DFT (r2SCAN) gives substitutional P on the Ru site in amorphous Ru46W28N26 (sample mean, one value per site) (remark: not checked against measurements; a learned potential made the glass; only 1 site gave a value; sites were chosen for an easy hop of the host's atom) a barrier to hop into a neighbouring Ru vacancy of 0.69 eV.
PBEsol on r2SCAN geometries gives substitutional Na on the Ru site in amorphous Ru80P20 (sample mean, one value per site) (remark: not checked against measurements; a learned potential made the glass; only 1 site gave a value; sites were chosen for an easy hop of the host's atom) a barrier to hop into a neighbouring Ru vacancy of 0.22 eV.